Simulation summary

Task: estimate the DFT-LDA result for CdSn (space group #221) (remark: without LO-TO splitting).
Answer: maximum zone-center phonon frequency (no LO-TO splitting) 88 1/cm

Q: What does r²SCAN give for ilmenite ZnSnO3 (under uniaxial strain of +3.6% in the [0001] direction) (remark: without LO-TO splitting)?
A: The maximum zone-center phonon frequency (no LO-TO splitting) is 621 1/cm.

Task: estimate the MACE-MPA-0 (machine-learned potential) result for MgLu2SiO6 (space group #87) (remark: without LO-TO splitting).
Answer: maximum zone-center phonon frequency (no LO-TO splitting) 802 1/cm

Task: estimate the CHGNet 0.3.0 (machine-learned potential) result for FeTaF6 (space group #225) (under uniaxial strain of +2% in the [001] direction) (remark: without LO-TO splitting).
Answer: maximum zone-center phonon frequency (no LO-TO splitting) 494 1/cm